Calculated properties

1. adsorbate-free Ru(0001), N atom (bonded to H and 2 Si) of intact adsorbed SiMe3(NHSiMe3), coverage 0.99 per nm²: PBEsol ΔSCF on r2SCAN+rVV10 geometries (remark: its lab check passed, but had no case like this; at best metastable, as a reacted form is lower) core-level N 1s binding energy (from the Fermi level, calibrated to one measured line) 397.40 eV
2. Ruddlesden-Popper-type Ba₃Zr₂O₇, (001) film at +2% biaxial strain, space group Cmcm, the ideal Ruddlesden-Popper cell's axes a ≤ b: PBEsol on r2SCAN+rVV10 geometries (remark: this method missed its lab check) optical permittivity along a 4.63, optical permittivity along b 4.63, optical permittivity along c 4.74
3. subsurface sulfur occupying an interstitial position in Al-terminated theta-CuAl₂(001), 1.4 S atoms/nm², most stable site 2.15 to 5 Å deep: BEEF-vdW on rescaled rev-vdW-DF2 geometries (remark: the same calculation in rev-vdW-DF2 missed its lab check on pure metals) absorption energy (S taken from gaseous H2S minus H2, negative if exothermic) 0.95 eV, energy relative to S on the surface 3.14 eV
4. methylated amorphous SiO₂ with 2.8 × 10¹⁴ Si-CH₃/cm² and 1.4 × 10¹⁴ OH/cm² (SiOCH model), reaction O-H* + MoCl5 → O-MoCl4* + HCl at a full inhibitor layer of bis(dimethylamino)dimethylsilane (bound by SiMe2(NMe2)2 + H* → SiC4H12N* + C2H7N; 0.7 per nm²), 1.45 nm² cell, gas at 10 Pa: transition-state theory on r2SCAN+rVV10 (remark: not checked against measurements; one patch of a glass that a learned potential made; the slab may have a lower form; with estimated vibrations) Arrhenius activation energy of desorption of the gaseous product (400 °C) 0.16 eV, log10 of the prefactor of desorption of the gaseous product in s⁻¹ (400 °C) 13.8, log10 of the rate constant of desorption of the gaseous product in s⁻¹ (400 °C) 12.6
5. Ca₅Pd₆Ge₆ (calcium palladium germanide) (Im3̄m), r2SCAN structure: r2SCAN + Boltzmann transport with a constant mean free path (remark: not checked against measurements) transverse orbital magnetoresistance Δρ/ρ (averaged over three axes, with field times mean free path at 100 T nm) 2.6 %, transverse orbital magnetoresistance Δρ/ρ (averaged over three axes, with field times mean free path at 1000 T nm) 58 %, longitudinal orbital magnetoresistance Δρ/ρ (averaged over three axes, with field times mean free path at 100 T nm) 1.4 %, longitudinal orbital magnetoresistance Δρ/ρ (averaged over three axes, with field times mean free path at 1000 T nm) 14 %
6. the reaction Ni(dmap)2(g) + 1/2 Si2H6(g) → NiSi(s) + 2 CH3N(CH3)CH2C(CH3)O(g) + 5/2 H2(g), dmap: 1-dimethylamino-2-propoxide: RPBE//rev-vdW-DF2 (remark: this method missed its lab check, putting depositions too far uphill) electronic reaction energy -0.83 eV, reaction free energy with each gas at 1 bar (200 °C) -3.56 eV, reaction free energy with each gas at 1 bar (300 °C) -4.05 eV, reaction free energy with each gas at 1 bar (400 °C) -4.54 eV
7. polar orthorhombic (Pca21) Hf₀.₅Zr₀.₅O₂ with Ga on 6.25% of the cation sites and compensating vacancies on 1.56% of the O sites, clamped to the polar phase's (111) plane at +1% biaxial strain, in its own lowest orientation, one quasi-random Hf15Zr15Ga2O63 cell: r2SCAN (remark: not checked against measurements) energy relative to the polar Pca21 film 0.0 meV per formula unit
8. amorphous Si₃N₄ film surface with NH₂ and NH site densities of 4.3 and 4.3 nm⁻², respectively, reaction Mo(CO)6 → MoC6O6(NH2)* (in which the surface's Si-N bond parts, with what it took from the surface in brackets) at a full inhibitor layer of pivalic acid (bound by tBuCOOH + NH2* → C5H9O2* + NH3; 3.4 per nm²), 1.16 nm² cell, gas at 10 Pa: transition-state theory on r2SCAN+rVV10 (remark: not checked against measurements; from a constrained structure, not a true saddle; its edge-sharing tetrahedra may be unusually reactive; one patch of a glass that a learned potential made; the slab has a lower form; with estimated vibrations) log10 of the prefactor of the reaction from the adsorbed state in s⁻¹ (250 °C) 12.2, log10 of the rate constant of the reaction from the adsorbed state in s⁻¹ (250 °C) -35.5
9. the aqueous reaction HOOCCOOH + Ta(O)(OH)2(OTa(O)(OH)2) → Ta(O)(OH)2(OC(O)(C(O)(OH))) + Ta(O)(OH)3, undissociated molecules at 1 mol/L in pure water, no explicit solvent: ωB97M-V/SMD//B3LYP-D4 (remark: checked against only a few measurements) Gibbs energy of reaction at 25 °C 17.0 kJ/mol, electronic energy of reaction 23.8 kJ/mol
10. a-InGaZnO₄ obtained at a quenching rate of 3 K ps⁻¹, Zn atom (bonded to 4 O; 3.96 Å from the defect) at an O vacancy (charge +2; the missing O was bonded to 1 In, 1 Ga and 2 Zn; nearest metals Zn at 1.8 Å, Zn at 1.8 Å, Ga at 2.7 Å, In at 3.0 Å and Zn at 3.0 Å): r2SCAN (remark: not checked against measurements; a learned potential made the glass; includes a lasting rearrangement of the glass; without the cell's charged background, about 0.2 eV higher per unit of positive charge; with the core hole its sign may differ) initial-state Zn 1s binding-energy shift (relative to its element's mean in the defect-free film) 0.42 eV, initial-state Zn 1s binding-energy shift (relative to the same atom without the defect) 0.36 eV
11. intermetallic Ru₂Al₃ (I4/mmm): RPBE lattice constant a 3.1187 Å, lattice constant c 14.4558 Å
12. 2H-aluminum nitride, point defect V_N, charge +1, atom: Al with 3 N at 1.87 to 1.88 Å, 1.9 Å from the defect: r2SCAN ΔSCF (remark: such values missed their lab check, which had only other elements) core-level Al 2p binding-energy shift (relative to the perfect crystal) 0.70 eV, initial-state part of the Al 2p shift (relative to the perfect crystal) 1.10 eV, final-state (screening) part of the Al 2p shift (relative to the perfect crystal) -0.40 eV
13. gaseous MoHF4, name: tetrafluorohydridomolybdenum: r2SCAN-D4//ωB97X-D3(BJ) (remark: not checked against measurements) vertical ionization energy 9.87 eV, vertical electron affinity 1.84 eV, adiabatic electron affinity 2.88 eV, anion vertical detachment energy 3.37 eV
14. the gas-phase ligand exchange Ru(C2H5)Cp(CO)2 + AlI3 → RuCpI(CO)2 + Al(C2H5)I2: ωB97X-D3(BJ) Ru-I distance (new bond in the first product) 2.65 Å, Ru-I Mayer bond order (new bond in the first product) 0.92, Hirshfeld charge on the Ru in the first product 0.29 e, Al-C distance (new bond in the second product) 1.94 Å, Al-C Mayer bond order (new bond in the second product) 1.09, Hirshfeld charge on the Al in the second product 0.43 e
15. clean TiN(100) surface, reaction [C5H7O2]* + Ru(dmbd)(CO)3 → [C5H7O2]Ru(dmbd)(CO)2* + CO (Ru(dmbd)(CO)3 = tricarbonyl(2,3-dimethylbutadiene)ruthenium) at a full inhibitor layer of acetylacetone (enol) (bound by Hacac → C5H7O2* + ½ H2; 3.4 per nm²), 1.78 nm² cell: rev-vdW-DF2//r2SCAN+rVV10 (remark: not checked against measurements; from a constrained structure, not a true saddle) transition-state energy (relative to the separated reactants) 5.19 eV
16. F interstitial in amorphous In-Zn-O (In:Zn = 5:1), at a site where it rests at charge -1 as a fluoride ion, with F bonded to In at 2.11 Å, In at 2.12 Å, Fermi level at the conduction band minimum, against ½F2: HISS (remark: a learned potential made the glass; not checked against measurements; one site in one model) formation energy (charge -1) -3.67 eV
17. GeO₂ in the amorphous state, reaction Ge-O + H2 → Ge-H + H-O of one molecule with one Ge-O bond, at one 1.77 Å bond picked for a low transition state, with the attacked Ge bonded to 4 O, and the leaving O to 2 Ge at an angle of 116° to the bond: transition-state theory on r2SCAN+rVV10 (remark: not checked against measurements; a learned potential made the glass; may be several orders of magnitude too high; reducing the cations instead may be far more favourable; no tunnelling or back reaction) log10 of the rate constant in s⁻¹ (once the molecule is beside the bond, 25 °C) -13.8, log10 of the rate per bond in s⁻¹ (in equilibrium with the gas at 1 bar, 25 °C) -16.3
18. dissociation of SiHCl* into SiH* and Cl* on the Si-terminated HfSi(210) surface (lattice parameters b < c < a): harmonic transition-state theory on RPBE//rev-vdW-DF2 log10 of the forward rate constant in s⁻¹ (200 °C) 11.1, log10 of the forward rate constant in s⁻¹ (300 °C) 11.4, log10 of the forward rate constant in s⁻¹ (400 °C) 11.5, log10 of the backward rate constant in s⁻¹ (300 °C, per site at unit coverages) 9.4
19. graphite(0001), one impact of a neutral 5 eV Ar atom, incident at 45° from the normal, on a line that passes 1.90 Å from C at the top and 1.47 Å from C at the top, slab at 0 K, depths below the host's highest atom, negative above it: r2SCAN molecular dynamics (remark: one trajectory, not a mean) depth of the projectile (at 80.6 fs) -2.21 Å, depth of the projectile (at 98.8 fs) -2.53 Å, depth of the projectile (at 117 fs) -2.88 Å, depth of the projectile (at 135.2 fs) -3.23 Å, depth of the projectile (at 153.3 fs) -3.59 Å
20. H-terminated Si₀.₅Ge₀.₅(100)-(2×1) (one H per dimer atom), reaction Si-H* + AsH3 → Si-AsH2* + H2, 1.22 nm² cell: optB88-vdW//r2SCAN+rVV10 (remark: not checked against measurements; one random arrangement of the alloy) reaction energy (from the separated reactants to the adsorbed products) -0.52 eV, reaction energy (from the separated reactants to the separated products) -0.48 eV, desorption energy of the gaseous product 0.04 eV
21. H-capped silicon (100)-(2×1) surface, one H on each atom of the dimers, reaction Si-H* + MoOF4 → Si-F* + MoHOF3, 1.18 nm² cell: r2SCAN+rVV10 length of the new Si-F bond in the product 1.61 Å
22. Si–O bond cleavage in the silicon oxynitride cluster model Si(NHSiH₃)(OSiH₃)(OH)-OSiH₃ by OH⁻ in aqueous solution, 3 further explicit waters, etchant at 1 mol/L, associative path: LC-ωPBE-D3(BJ)/SMD//B3LYP-D4 (remark: this method missed its lab check; the change with temperature is unreliable) log10 of the Eyring rate per bond in s⁻¹ (80 °C, 1 mol/L of etchant) 4.5
23. NH₂(ads) → NH(ads) + H(ads) on the Ni(111) surface: harmonic transition-state theory on optB88-vdW//rev-vdW-DF2 (remark: the same calculation in rev-vdW-DF2 missed its lab check on barriers) log10 of the forward rate constant in s⁻¹ (200 °C) 6.3, log10 of the forward rate constant in s⁻¹ (300 °C) 7.5, log10 of the forward rate constant in s⁻¹ (400 °C) 8.3, log10 of the backward rate constant in s⁻¹ (300 °C, per site at unit coverages) 4.0
24. 4H-silicon carbide (P6₃mc), O_C-C_Si, in its lowest form at each charge: r2SCAN (remark: not checked against measurements) lowest principal value of the elastic dipole (positive if it expands the crystal) (charge +1, Fermi level at the valence band top) -22.4 eV, middle principal value of the elastic dipole (positive if it expands the crystal) (charge +1, Fermi level at the valence band top) -16.5 eV, highest principal value of the elastic dipole (positive if it expands the crystal) (charge +1, Fermi level at the valence band top) 5.7 eV